Q: What does r²SCAN+rVV10 give for non-crystalline SiZrON (32.3 at.% Si, 7.6 at.% Zr, 21.1 at.% O and 39.1 at.% N) (remark: a learned potential made the glass)?
A: The density is 3.37 g/cm³.

Q: What does r²SCAN+rVV10 give for non-crystalline Al-Y-O (cation ratio Al:Y = 79:21) (remark: a learned potential made the glass; this method failed its lab check; its conductivities tend to be low)?
A: The Allen-Feldman thermal conductivity (600 K) is 1.47 W/(m K).

Q: What does r²SCAN+rVV10 give for amorphous Si60H30C10 at 1.992 g/cm³ (remark: a learned potential made the glass; the alloy has partly unmixed)?
A: The harmonic heat capacity (500 K) is 1.03 J/(g K) and the harmonic heat capacity (600 K) is 1.08 J/(g K).

Q: What does hybrid DFT (HSE06) give for non-crystalline Ge–Si–Te–S (40 at.% Ge, 19 at.% Si, 32.8 at.% Te and 8.2 at.% S) (remark: a learned potential made the glass)?
A: The calculated gap without tail states is 1.508 eV.